K2ZnO2 (Ibam): theory against experiment

Density. Calculations give 3.49 g/cm³ with r2SCAN meta-GGA, 3.44 g/cm³ with HSE06 hybrid DFT, 3.56 g/cm³ with r2SCAN+rVV10 and 3.32 g/cm³ with DFT (PBE). Experiment gives 3.45 g/cm³ (single crystal, X-ray density).